First-principles data

At the TASK on r²SCAN geometries level, InAlP₂ in the P-4m2 structure with 3.12% substitution of In by Mg (3.4×10²⁰ cm⁻³) (atomically ordered alloy, neutral dopants on a regular lattice, r2SCAN cell of the dopant-free crystal, SOC off) (remark: not checked against measurements) shows a v_doped/v_undoped (band velocity at the Fermi surface, supercell folding corrected) of 0.96, a Bloch spectral weight of the unfolded band at the Fermi level E_F of 91 %, a projection of the band onto Mg atoms at the Fermi surface of 0.4 % and a replaced-atom character of the undoped band at the Fermi surface of 0.5 %.
At the r2SCAN level, AlP (space group F-43m) doped with 7.6×10²⁰ cm⁻³ Mg occupying 3.12% of the Al sublattice (neutral dopants on a regular lattice, r2SCAN cell of the dopant-free crystal, SOC off) (remark: not checked against measurements) shows a v_doped/v_undoped (band velocity at the Fermi surface, supercell folding corrected) of 0.93, a Bloch spectral weight of the unfolded band at the Fermi level E_F of 79 %, a projection of the band onto Mg atoms at the Fermi surface of 1.3 % and a replaced-atom character of the undoped band at the Fermi surface of 0.5 %.
At the r2SCAN level, As-substituted ZnO (P63mc, Zn-site dopant fraction 6.25%, dopant concentration 2.6×10²¹ cm⁻³) (supercell with periodic neutral dopants, lattice constants from r2SCAN for the undoped host, m site, no spin-orbit) (remark: not checked against measurements; the mass is rough, as the band is strongly mixed) shows a v_doped/v_undoped (band velocity at the Fermi surface, supercell folding corrected) of 0.85.
According to TASK on r²SCAN geometries, yttrium-doped cubic-phase SrTiO₃ (Pm-3m) (Y on 3.7% of Sr sites, 6.2×10²⁰ Y atoms per cm³) (neutral dopants on a regular lattice, r2SCAN cell of the dopant-free crystal, SOC off) (remark: not checked against measurements; forms that distort the whole host were lower) has a v_doped/v_undoped (band velocity at the Fermi surface, supercell folding corrected) of 0.99, a Bloch spectral weight of the unfolded band at the Fermi level E_F of 100 %, a projection of the band onto Y atoms at the Fermi surface of 0.2 % and a replaced-atom character of the undoped band at the Fermi surface of 0.1 %.